Compound, Space group, Case, Method, Remark, Result
As dangling bond with two Ga and one Al back bonds near the interface between Al2O3 and As-terminated GaAs(001), -, "1.0 Å into the GaAs from interface 2, the lower As-terminated (001) face of GaAs against Al2O3, total charge -1, reaction: As-H + H in a bond of the channel → bare As + H2", HSE, one path at one site in one model; the bonds that change differ from those named; not checked against measurements, energy change of the reaction (products minus reactants) -0.04 eV
a 2-atom Sb cluster on bare wurtzite ZnO(10-10), -, lowest flat-lying form, r²SCAN+rVV10, -, smallest Sb-Sb separation within the cluster 2.74 angstrom; d_min(O_surf) 2.10 angstrom; cluster net charge from Bader analysis 0.71 e; net spin magnetization of the cluster by Hirshfeld partitioning 0.0 μ_B; adhesion energy relative to the free cluster frozen in its supported geometry (positive = bound) 2.69 eV
"SiO2(101) (α-cristobalite, 4.9 single silanols/nm²)", -, "reaction O-Si(SiCl3)Cl2* + NH3 → O-SiCl2(NH2)* + SiHCl3 (co-reactant's ligand exchange; following O-H* + Si2Cl6 → O-Si(SiCl3)Cl2* + HCl; the grafted Si is bonded to one O of the surface; SiCl3 = trichlorosilyl), simulation box cross-sectional area: 1.63 nm2", transition-state theory on HSE06-D3(BJ)//r²SCAN+rVV10 with a CCSD(T) cluster correction, r2SCAN+rVV10 missed its lab check on barriers, base-10 logarithm of the forward reaction rate (s⁻¹ per vacant site) for the gaseous reactant at 1 Torr and 100 °C -7.8; base-10 logarithm of the forward reaction rate (s⁻¹ per vacant site) for the gaseous reactant at 1 Torr and 200 °C -6.0; base-10 logarithm of the forward reaction rate (s⁻¹ per vacant site) for the gaseous reactant at 1 Torr and 300 °C -4.7; base-10 logarithm of the forward reaction rate (s⁻¹ per vacant site) for the gaseous reactant at 1 Torr and 400 °C -3.8; log10 of the rate constant (s⁻¹) for reaction from the adsorbed state at 100 °C -2.6; log10 of the rate constant (s⁻¹) for reaction from the adsorbed state at 200 °C 0.6
monoclinic hafnium oxide, -, "substitutional Te impurity at the O site (Te_O), charge -1, spin 1/2, on the O site with 3 Hf at a mean 2.08 Å, about C1 symmetry, nucleus: O with 3 Hf at 2.05 to 2.24 Å, 2.24 Å from the atom with the most spin", HSE, -, principal component of A(¹⁷O) with the smallest absolute value -0.44 MHz; ¹⁷O HFC principal value A_ii (second largest in magnitude) 0.94 MHz; ¹⁷O principal hyperfine coupling constant (largest in magnitude) -6.54 MHz; core correction A_1c to the ¹⁷O Fermi-contact hyperfine coupling 0.43 MHz
W2N, I41/amd, "free-standing 0.8 nm diameter [100] nanowire, 18 atoms per repeat, as W12N6", RPBE on rescaled r²SCAN geometries, this method missed its lab check on elements' work functions; partly reconstructed from the ideal cut, work function Φ 4.01 eV
solid C2F6Te2 (SMILES FC(F)(F)[Te][Te]C(F)(F)F), -, "molecular crystal, space group P21/c, 4 formula units per primitive cell", PBE0-D4//rev-vdW-DF2, the same calculation in rev-vdW-DF2 missed its lab check on differences between like compounds; melting and decomposition are ignored, "log10 VP (Pa, -75 °C) -1.9; log10 VP (Pa, -25 °C) 1.7; log10 VP (Pa, 25 °C) 4.0; subl. temp. (VP = 1 mmHg) 256 K"
amorphous InGaZnO_x (In/Ga/Zn molar ratio 3/1/1), -, "O atom (of a hydroxyl; neighbours Ga at 1.99 Å (which has 6 O), In at 2.21 Å (5 O), In at 2.51 Å (6 O); H at 0.982 Å; 0.98 Å from the defect) at interstitial H (charge +1; as a hydroxyl; nearest metals Ga at 2.4 Å, In at 2.6 Å, In at 2.7 Å, Zn at 2.8 Å and In at 3.0 Å)", LAK ΔSCF on r²SCAN geometries, "a learned potential made the glass; without the cell's charged background, about 0.2 eV higher per unit of positive charge", O 1s core-level binding energy shift relative to the O average in the defect-free film 1.79 eV
"bare WC(0001), ending in W", -, "ordered monolayer of the carboxylic acid C5H10O2 (R-COOH → RCOO* + ½ H2, R = butyl), packing density 5.47 molecules/nm², 2 per supercell", rev-vdW-DF2, "this kind of calculation missed its lab check; such tilts were far too large; a carboxylate has bent over, and binds through its carbon too", average inclination of the tails to the substrate normal 30 deg
"(Sc, P) co-doped monoclinic Hf0.5Zr0.5O2 (P21/c) with 6.25% Sc and 6.25% P on the cation sites", -, "fully relaxed, single Hf14Zr14Sc2P2O64 SQS", r²SCAN+rVV10, -, mass density 7.364 g cm⁻³; effective polar optical phonon frequency 341 cm⁻¹
bulk ZnTe (F-43m) in which 1.56% of the tellurium sites are occupied by chlorine (impurity density 2.8×10²⁰ cm⁻³), -, "ordered neutral dopants, r2SCAN+rVV10 lattice parameters of the pristine host, spin-orbit coupling neglected", TASK on r²SCAN geometries, the same calculation in HSE06 missed its lab check; the sampled k-points may miss some valleys, "optical band gap widening (undoped host, same electron concentration, jellium background) 0.426 eV; optical mass of the pristine host at the same free-electron density with compensating jellium 0.250 m_e; unscreened free-carrier plasma energy of the undoped crystal with as many electrons and a uniform neutralising background 1.24 eV"
clean (100) surface of copper, -, "Cl atom (in Cl3Si; bonded to Si, and to Cu of the surface; one of 2 alike) of reacted SiCl4 (split into Cl3Si (on Cu) and Cl (on Cu)), surface coverage 0.99 nm⁻²", PBEsol ΔSCF on r²SCAN+rVV10 geometries, not checked against measurements; other products may be lower, Cl 2p3/2 binding energy shift relative to Cl bonded to Si in gas-phase SiCl4 (work function of the adsorbate-free surface added) -2.83 eV
Si–Si bond cleavage by water in the Si cluster model Si(OH)3-SiH2SiH3 in the aqueous phase, -, "pure water, 3 explicit water molecules added, via the associative pathway", r²SCAN-D4/SMD//B3LYP-D4, this method missed its lab check, "ΔG‡(25 °C, largest rise from reactants or any earlier minimum) 80.0 kJ/mol; log10 of the pseudo-first-order Eyring rate constant per bond in s⁻¹ at 25 °C in pure water -1.2"